Simulation summary

| crystal | symmetry | system | method | remark | result |
|---|---|---|---|---|---|
| D022 vanadium trialuminide | - | +1.6% uniaxial strain along [100] | MACE-MPA-0 (machine-learned potential) | - | strain energy E_s 0.985 meV/atom; uniaxial stress (tension positive) 1.419 GPa |
| SnPbZnMgS4 | P2/m | +2.4% uniaxial strain along [010], other dimensions held | r2SCAN+rVV10 | - | strain energy E_s 3.769 meV/atom; uniaxial stress (tension positive) 2.334 GPa |
| magnesium cyanamide (MgCN2) | P63/mmc | +2.25% shear strain between [1-100] and [11-20] | PET-MAD-S 1.6 (machine-learned potential) | - | strain energy E_s 0.899 meV/atom; σ_shear 1.194 GPa |
| PbGe2Te3 | Cm | +2% biaxial strain in the (001) plane, other dimensions held | DFT (r2SCAN) | - | strain energy E_s 4.955 meV/atom; mean in-plane normal stress in the tension-positive convention 1.230 GPa |
| RbCdCl3 | P63/mmc | +0.75% biaxial strain in the (10-10) plane | PET-OMat-S (machine-learned potential) | - | strain energy E_s 0.312 meV/atom; mean in-plane normal stress in the tension-positive convention 0.210 GPa |
| w-boron nitride | - | +3.38% shear strain between [1-100] and [11-20] | DFT (r2SCAN) | - | strain energy E_s 8.846 meV/atom; σ_shear 14.22 GPa |
| GaMn2Ti | Fm-3m | +2.4% biaxial strain in the (001) plane, other dimensions held | MACE-MPA-0 (machine-learned potential) | - | strain energy E_s 12.53 meV/atom; mean in-plane normal stress in the tension-positive convention 5.799 GPa |
| ScAg2NaCl6 | R-3 | +1% uniaxial strain along [1-100] | PET-OMat-S+D3(BJ) (machine-learned potential) | - | strain energy E_s 0.203 meV/atom; uniaxial stress (tension positive) 0.275 GPa |
| Cd2SSe | P-4m2 | +1.5% biaxial strain in the (110) plane | DFT-LDA | - | strain energy E_s 1.573 meV/atom; mean in-plane normal stress in the tension-positive convention 0.707 GPa |
| GeSiO4 | Cmmm | +1.6% biaxial strain in the (010) plane, other dimensions held | DFT (r2SCAN) | - | strain energy E_s 10.40 meV/atom; mean in-plane normal stress in the tension-positive convention 12.50 GPa |
| In3Ga3P4Sb2 | P3m1 | +4.5% shear strain between [11-20] and [1-100] | r2SCAN+rVV10 | - | strain energy E_s 5.986 meV/atom; σ_shear 1.503 GPa |
| GaInN2 | I-42d | -0.5% biaxial strain in the (001) plane | CHGNet 0.3.0 (machine-learned potential) | - | strain energy E_s 0.326 meV/atom; mean in-plane normal stress in the tension-positive convention -0.665 GPa |
| PtRhIrTi | Pmmm | +1.5% uniaxial strain along [100] | PET-OMAD-S (machine-learned potential) | - | strain energy E_s 3.064 meV/atom; uniaxial stress (tension positive) 4.609 GPa |
| InZnTi4N2 | P-6m2 | -3% uniaxial strain along [1-100] | PET-MAD-S 1.6 (machine-learned potential) | - | strain energy E_s 9.008 meV/atom; uniaxial stress (tension positive) -7.095 GPa |
| Cu2HgSiSe4 | I-42m | -4.5% biaxial strain in the (001) plane | OFR2 | - | strain energy E_s 21.60 meV/atom; mean in-plane normal stress in the tension-positive convention -3.595 GPa |
| CuAu-ordered CuAlSe2 | P-4m2 | +1.6% uniaxial strain along [110] | DFT-LDA | - | strain energy E_s 0.617 meV/atom; uniaxial stress (tension positive) 0.607 GPa |
| MnP-type palladium monosilicide | Pnma | -2.4% biaxial strain in the (100) plane | DFT (r2SCAN) | doubtful | strain energy E_s 13.30 meV/atom |
| Pb5SSe3Te | I4mm | -2.25% uniaxial strain along [001] | WC | - | strain energy E_s 6.404 meV/atom; uniaxial stress (tension positive) -3.333 GPa |
| B19 TiPt | Pmma | +4.5% uniaxial strain along [001], other dimensions held | PET-OMat-S (machine-learned potential) | - | strain energy E_s 26.39 meV/atom; uniaxial stress (tension positive) 11.38 GPa |
| MgK2H3F | Immm | +2% biaxial strain in the (001) plane | DFT-LDA | - | strain energy E_s 2.497 meV/atom; mean in-plane normal stress in the tension-positive convention 1.521 GPa |
| BiMgBaF | P4/nmm | +1% biaxial strain in the (001) plane | PET-MAD-S 1.6 (machine-learned potential) | - | strain energy E_s 0.970 meV/atom; mean in-plane normal stress in the tension-positive convention 0.567 GPa |
| Bi2SrS6 | P-31m | +2% uniaxial strain along [1-100], other dimensions held | DFT (r2SCAN) | - | strain energy E_s 2.459 meV/atom; uniaxial stress (tension positive) 1.355 GPa |
| Lu2O2Te | P-3m1 | -1% biaxial strain in the (10-10) plane | r2SCAN+D4 | - | strain energy E_s 2.504 meV/atom; mean in-plane normal stress in the tension-positive convention -2.297 GPa |
| ZnMgO2 | I41/amd | -2.4% uniaxial strain along [001] | DFT (PBEsol) | - | strain energy E_s 3.483 meV/atom; uniaxial stress (tension positive) -4.904 GPa |
| Al3CuNiPt | P3m1 | +2.4% uniaxial strain along [1-100] | MACE-MPA-0 (machine-learned potential) | - | strain energy E_s 1.095 meV/atom; uniaxial stress (tension positive) 1.043 GPa |
| ZrHfGe2O8 | I-4m2 | +3% biaxial strain in the (100) plane, other dimensions held | PET-OMat-S (machine-learned potential) | - | strain energy E_s 31.35 meV/atom; mean in-plane normal stress in the tension-positive convention 12.95 GPa |
| Zn2SnSiO6 | R3 | +3.6% biaxial strain in the (11-20) plane | rigid-ion Morse (force field) | - | strain energy E_s 25.38 meV/atom; mean in-plane normal stress in the tension-positive convention 9.784 GPa |
| Mn2NiPt9 | P-3m1 | +2.4% biaxial strain in the (0001) plane, other dimensions held | hybrid DFT (HSE06) | doubtful | strain energy E_s 23.91 meV/atom; mean in-plane normal stress in the tension-positive convention 10.05 GPa |
| Ga2Al3N5 | I4/mmm | +3.6% shear strain between [110] and [001] | PET-MAD-S 1.6 (machine-learned potential) | - | strain energy E_s 9.447 meV/atom; σ_shear 9.656 GPa |
| Zn3Mg2Te5 | I-4m2 | +0.75% uniaxial strain along [110] | r2SCAN+D4 | - | strain energy E_s 0.176 meV/atom; uniaxial stress (tension positive) 0.251 GPa |
| In5As4Sb | I-4m2 | +2.4% uniaxial strain along [001] | WC | - | strain energy E_s 2.468 meV/atom; uniaxial stress (tension positive) 1.129 GPa |
| Ca5Sr3As4 | C2 | +2.25% shear strain between [010] and [001] | MACE-MPA-0+D3(BJ) (machine-learned potential) | - | strain energy E_s 1.166 meV/atom; σ_shear 0.582 GPa |